First-principles data

- orthorhombic O5 Rb1 Ta1 Ti1 in Pnma, No. 62: G0W0@r²SCAN (remark: or more) hole mass by G0W0, in the heaviest direction 50 mₑ